We ran GGA-PBEsol on Mg4ZnO5 [I4/mmm] (+2.4% biaxial strain in the (001) plane) (remark: without LO-TO splitting) and found that its highest Γ-point phonon frequency is 645 cm⁻¹.
When NbMo2 [Cmcm] is calculated with PET-OMAD-S (machine-learned potential) (remark: without LO-TO splitting), the highest Γ-point phonon frequency is 255 cm⁻¹.
We ran GGA-PBEsol on Sr2Au4ZnAgAl4 [C2/m] (at 1 GPa) (remark: without LO-TO splitting) and found that its highest Γ-point phonon frequency is 309 cm⁻¹.
We ran DFT-LDA on YAuSe2 [R-3m] (remark: without LO-TO splitting) and found that its highest Γ-point phonon frequency is 275 cm⁻¹.